{"formula": "Na4SnS4", "sg": "P-421c", "xc": "r²SCAN+rVV10", "crystallographic density D_x [g cm⁻³]": 2.70, "energy relative to competing phases [meV atom⁻¹]": -26, "atomisation energy per atom [eV per atom]": 3.41, "experiment": "density 2.64 g/cm³ (tetragonal)"}
{"formula": "ThOI2", "sg": "#63", "xc": "r²SCAN+rVV10", "crystallographic density D_x [g cm⁻³]": 6.21, "atomisation energy per atom [eV per atom]": 5.50}
{"formula": "Ba3Sc2O5Se", "sg": "#123", "xc": "DFT-r2SCAN", "crystallographic density D_x [g cm⁻³]": 5.47, "energy relative to competing phases [meV atom⁻¹]": -13, "atomisation energy per atom [eV per atom]": 6.07}
{"formula": "Ba2LaN2", "sg": "R-3m", "xc": "rev-vdW-DF2", "crystallographic density D_x [g cm⁻³]": 5.47, "DOS at the Fermi level [per eV per atom]": 0.46}
{"formula": "calcium thioaluminate", "sg": "#227", "xc": "r²SCAN+rVV10", "crystallographic density D_x [g cm⁻³]": 2.53, "energy relative to competing phases [meV atom⁻¹]": 193, "atomisation energy per atom [eV per atom]": 4.60}
{"formula": "RbSrCl3", "sg": "#62", "xc": "r²SCAN+rVV10", "crystallographic density D_x [g cm⁻³]": 3.09, "atomisation energy per atom [eV per atom]": 4.02}
{"formula": "KSrPSe4", "sg": "#11", "xc": "r²SCAN+rVV10", "crystallographic density D_x [g cm⁻³]": 3.86, "energy relative to competing phases [meV atom⁻¹]": -6, "atomisation energy per atom [eV per atom]": 3.63}
{"formula": "CaZrN2", "sg": "R-3m", "xc": "DFT-r2SCAN", "crystallographic density D_x [g cm⁻³]": 4.98, "atomisation energy per atom [eV per atom]": 6.10}
{"formula": "Y2Ni2I", "sg": "P-6m2", "xc": "r²SCAN+rVV10", "crystallographic density D_x [g cm⁻³]": 6.17, "energy relative to competing phases [meV atom⁻¹]": 1, "atomisation energy per atom [eV per atom]": 4.71, "DOS at the Fermi level [per eV per atom]": 0.84}
{"formula": "alpha-NaFeO2-type SrHfN2", "sg": "R-3m", "xc": "DFT-r2SCAN", "crystallographic density D_x [g cm⁻³]": 8.56, "energy relative to competing phases [meV atom⁻¹]": 17, "atomisation energy per atom [eV per atom]": 6.03}
{"formula": "Rb2SnOF4", "sg": "#123", "xc": "r²SCAN+rVV10", "crystallographic density D_x [g cm⁻³]": 4.15, "atomisation energy per atom [eV per atom]": 4.23}
{"formula": "HoPdIn", "sg": "#189", "xc": "DFT-r2SCAN", "crystallographic density D_x [g cm⁻³]": 9.99, "energy relative to competing phases [meV atom⁻¹]": -36, "DOS at the Fermi level [per eV per atom]": 0.75}
{"formula": "CsSbO3", "sg": "#163", "xc": "rev-vdW-DF2", "crystallographic density D_x [g cm⁻³]": 5.28, "energy relative to competing phases [meV atom⁻¹]": -13}
{"formula": "LiRu2Ge2", "sg": "#38", "xc": "DFT-r2SCAN", "crystallographic density D_x [g cm⁻³]": 7.79, "atomisation energy per atom [eV per atom]": 4.53, "DOS at the Fermi level [per eV per atom]": 0.374}
{"formula": "Rb2Zn3O4", "sg": "#72", "xc": "r²SCAN+rVV10", "crystallographic density D_x [g cm⁻³]": 5.20, "energy relative to competing phases [meV atom⁻¹]": 15, "atomisation energy per atom [eV per atom]": 3.60}
{"formula": "DyCo2B2", "sg": "#139", "xc": "DFT-r2SCAN", "crystallographic density D_x [g cm⁻³]": 8.61, "energy relative to competing phases [meV atom⁻¹]": -45, "DOS at the Fermi level [per eV per atom]": 0.28}
{"formula": "Sc2Hf4Si3", "sg": "#140", "xc": "DFT-r2SCAN", "crystallographic density D_x [g cm⁻³]": 8.61, "energy relative to competing phases [meV atom⁻¹]": 65, "atomisation energy per atom [eV per atom]": 5.98, "DOS at the Fermi level [per eV per atom]": 0.62}
{"formula": "KLa2PTe2", "sg": "P-3m1", "xc": "r²SCAN+rVV10", "crystallographic density D_x [g cm⁻³]": 4.88, "energy relative to competing phases [meV atom⁻¹]": 36, "atomisation energy per atom [eV per atom]": 4.72}
{"formula": "Co2GaAl", "sg": "Fm-3m", "xc": "DFT-r2SCAN", "crystallographic density D_x [g cm⁻³]": 7.74, "energy relative to competing phases [meV atom⁻¹]": 2, "atomisation energy per atom [eV per atom]": 4.33, "DOS at the Fermi level [per eV per atom]": 0.21}
{"formula": "chalcopyrite zinc silicon phosphide", "xc": "rev-vdW-DF2", "crystallographic density D_x [g cm⁻³]": 3.38, "energy relative to competing phases [meV atom⁻¹]": -141, "experiment": "density 3.39 g/cm³ (X-ray)"}
{"formula": "Bi2ZnO6", "sg": "#162", "xc": "DFT-r2SCAN", "crystallographic density D_x [g cm⁻³]": 8.35, "energy relative to competing phases [meV atom⁻¹]": 163, "atomisation energy per atom [eV per atom]": 3.47}
{"formula": "PrScPt", "sg": "#139", "case": "spin polarisation off", "xc": "DFT-r2SCAN", "crystallographic density D_x [g cm⁻³]": 8.64, "DOS at the Fermi level [per eV per atom]": 1.21}
{"formula": "Pr4O4Se3", "sg": "#38", "xc": "DFT-r2SCAN", "crystallographic density D_x [g cm⁻³]": 6.34, "energy relative to competing phases [meV atom⁻¹]": -24, "experiment": "Pr4O4Se3 (phase not stated): density 6.48 g/cm³ (X-ray density)"}
{"formula": "Ba3ZrTi2O9", "sg": "#164", "xc": "r²SCAN+rVV10", "crystallographic density D_x [g cm⁻³]": 6.19, "energy relative to competing phases [meV atom⁻¹]": 3, "atomisation energy per atom [eV per atom]": 6.75}
{"formula": "Zn2GaSe3I", "sg": "#1", "xc": "r²SCAN+rVV10", "crystallographic density D_x [g cm⁻³]": 5.23, "energy relative to competing phases [meV atom⁻¹]": 67, "atomisation energy per atom [eV per atom]": 2.97}
{"formula": "Y2NiPt", "sg": "#225", "xc": "DFT-r2SCAN", "crystallographic density D_x [g cm⁻³]": 8.85, "energy relative to competing phases [meV atom⁻¹]": 62, "atomisation energy per atom [eV per atom]": 5.44, "DOS at the Fermi level [per eV per atom]": 0.60}
{"formula": "L21 ScAu2In", "xc": "r²SCAN+rVV10", "crystallographic density D_x [g cm⁻³]": 12.20, "energy relative to competing phases [meV atom⁻¹]": 8, "atomisation energy per atom [eV per atom]": 4.31, "DOS at the Fermi level [per eV per atom]": 0.42}
{"formula": "BaCdOSe", "sg": "#186", "xc": "r²SCAN+rVV10", "crystallographic density D_x [g cm⁻³]": 5.73, "energy relative to competing phases [meV atom⁻¹]": -36, "atomisation energy per atom [eV per atom]": 4.17}
{"formula": "Cs2PdPt2S4", "sg": "#69", "xc": "DFT-r2SCAN", "crystallographic density D_x [g cm⁻³]": 6.02, "energy relative to competing phases [meV atom⁻¹]": -6, "atomisation energy per atom [eV per atom]": 4.08}
{"formula": "LaRuGa", "sg": "Pnma", "xc": "DFT-r2SCAN", "crystallographic density D_x [g cm⁻³]": 8.35, "energy relative to competing phases [meV atom⁻¹]": 99, "atomisation energy per atom [eV per atom]": 4.86, "DOS at the Fermi level [per eV per atom]": 0.57}
{"formula": "K4MgCdO4", "sg": "#5", "xc": "DFT-r2SCAN", "crystallographic density D_x [g cm⁻³]": 3.27, "atomisation energy per atom [eV per atom]": 3.34}
{"formula": "Hg2Ta2O7", "sg": "Fd-3m", "xc": "DFT-r2SCAN", "crystallographic density D_x [g cm⁻³]": 10.09, "energy relative to competing phases [meV atom⁻¹]": -23, "atomisation energy per atom [eV per atom]": 5.49}